DFT (LDA) gives hexagonal Y$_2$O$_2$S (P-3m1) an average electron effective mass of 0.67 mₑ.
DFT (PBEsol) predicts that Mo1 Se6 Te2 W3 (P-6m2) (remark: doubtful: the gap is so narrow that the bands may be inverted) has an average electron effective mass of 0.76 mₑ.
DFT (PBE) predicts that Na4AgCl5 (Immm) (-1.5% uniaxial strain along [010]) has an average electron effective mass of 0.45 mₑ.
As measured, unstrained O4 Sn1 Zn2 (Fd-3m) has an electron mass of 0.23 m_e. LAK gives O4 Sn1 Zn2 (Pbam) (+1% (001) biaxial strain) an average electron effective mass of 0.22 mₑ.
PBE+D3(BJ) predicts that Se1 Sr1 (Fm-3m) has an average electron effective mass of 0.37 mₑ.
optB88-vdW predicts that P2 Se5 (Fdd2) (under biaxial strain of +2.4% in the (100) plane, other dimensions fixed) (remark: doubtful: the gap is so narrow that the bands may be inverted) has an average electron effective mass of 0.63 mₑ.
SCAN gives Al1 Ga1 In2 O6 (P-6m2) (+1.6% [0001] uniaxial strain) an average electron effective mass of 0.24 mₑ.
TPSS gives Al1 O3 Sc1 (C2/c) (8 GPa) an average electron effective mass of 2.15 mₑ.
DFT (PBE) gives O3 Sc1 Y1 (P2/m) an average electron effective mass of 1.19 mₑ.
mBJ predicts that cubic GeTiO$_3$ (remark: doubtful) has an average electron effective mass of 0.77 mₑ.
DFT (r2SCAN) gives Pb2HfTiO6 (P4/mmm) (at 9 GPa) (remark: doubtful) an average electron effective mass of 0.77 mₑ.
DFT (PBE) gives N2 O3 Ti3 (Cmc2$_1$) (+1.6% (001) biaxial strain) an average electron effective mass of 1.57 mₑ.
SCAN predicts that C1 O8 Si2 Sn1 (C2) (-0.75% (001) biaxial strain) has an average electron effective mass of 0.66 mₑ.
DFT (LDA) gives Ga1 In3 S2 Se2 (R3m) (-0.5% (0001) biaxial strain) an average electron effective mass of 0.09 mₑ.
PBE+D3(BJ) gives Ga2AlPAs2 (Pm) (-1% biaxial strain in the (001) plane) an average electron effective mass of 0.17 mₑ.
DFT (PBE) gives Cd1 Ge1 O6 Sn1 Zn1 (R3) (under +5.4% shear between [0001] and [1-100]) an average electron effective mass of 0.19 mₑ.